Calculated properties

With r²SCAN, we obtain for an O atom (bonded to 1 In, 1 Ga and 2 Zn; 3.09 Å from the defect) at an O vacancy (charge 0; the missing O was bonded to 2 Ga and 1 Zn; nearest metals Ga at 1.1 Å, Zn at 2.1 Å, Ga at 2.8 Å, Ga at 3.0 Å and Ga at 3.2 Å) in glassy InGaZnO$_{4}$ (remark: such values missed their lab check; a learned potential made the glass) a quadrupole coupling C_Q of ¹⁷O of 4.47 MHz and a field-gradient asymmetry η of 0.43.